First-principles data

rev-vdW-DF2 gives Ni(111) with adsorbed CH₂CH a shortest bond from adsorbate C to surface Ni of 1.89 Å, a shortest bond from adsorbate H to surface Ni of 1.77 Å, a longest C-H bond length within the adsorbate of 1.16 Å and a C-C bond length within the adsorbate of 1.42 Å.
rev-vdW-DF2 predicts that SiCl₂CH₂CHCH₂ adsorbed on Ni-terminated δ-Ni₂Si(100) (axes b < a < c) has a shortest bond from adsorbate C to surface Ni of 2.07 Å, a shortest bond from adsorbate Si to surface Ni of 2.25 Å, a shortest bond from adsorbate Cl to surface Ni of 2.29 Å, a longest C-C bond length within the adsorbate of 1.51 Å, a C-Si bond length within the adsorbate of 1.90 Å and a longest Si-Cl bond length within the adsorbate of 2.23 Å.